DFT results

CsNa2(CO3)2 (#12) / DFT-HSE06 / size of the largest magnetic moment inside any oxygen atomic sphere 0.11 Bohr magnetons
YPt4Al3 (R-3m) / DFT-r2SCAN / elastic tensor component C11 279 GPa / elastic tensor component C12 124 GPa / elastic tensor component C13 104 GPa / elastic tensor component C33 167 GPa / elastic tensor component C44 70.6 GPa / elastic tensor component C14 0.6 GPa
Ca2Mg3Ga2 (#12) / DFT-r2SCAN / minimum Mg–Ga interatomic distance 2.83 Å / minimum Ca–Ga interatomic distance 3.17 Å
BaPd2GaSb (#129) / DFT-r2SCAN / N(EF) with SOC 0.57 per eV per atom